β-silicon nitride in P6_3/m, No. 176, Al_Si-V_N pair, charge +1, spin 1/2, on the N site with 3 Si at a mean 1.73 Å, about Cs symmetry, nucleus: N with 3 Si at 1.69 to 1.76 Å, 1.69 Å from the atom with the most spin, mean of 2 alike, the higher in isotropic coupling's size of 2 such by HSE06 (remark: this charge is never the stable one) => net p-electron spin within the atom's projector augmented-wave sphere 0.019 electrons
a-SiO2 (4.1 Si-CH3/nm²), etch step (*O)3Si(CH3) + HCl(g) → (*O)3SiCl + CH4(g) (HCl replacing CH3), Si center with bond distances of 1.61, 1.64 and 1.66 Å to O and 1.84 Å to C before reaction, 1.84 Å bond cleaved, 1.45 nm² simulation cell by HSE06-D3(BJ)//r2SCAN+rVV10 with a ωB97M-V cluster correction (remark: not checked against measurements; may include the release of crowding strain; one patch of a glass that a learned potential made; one site of one small amorphous model) => E(separated products) − E(separated reactants) -0.99 eV, adsorbed product complex energy with respect to the isolated reactants -1.22 eV, E_des of the gaseous product 0.23 eV
2H-tungsten diselenide, Zn_i by HSE06 (remark: a further charge may be stable; a lower state may be missing; this method missed its lab check) => highest stable defect charge state 2 e, minimum stable charge state 0.00 e
monolayer H-MoSTe (Te–Mo–S, Te side down) stacked on monolayer MoSe2 in the AbA CbC configuration, anion positions in capital letters, lowest plane first, strained to remove the lattice mismatch by HSE06-D3(BJ) on r2SCAN+rVV10 geometries (remark: not checked against measurements; sensitive to the layer spacing, which this method didn't relax) => total energy relative to the AbA BaB configuration 57.67 meV per unit cell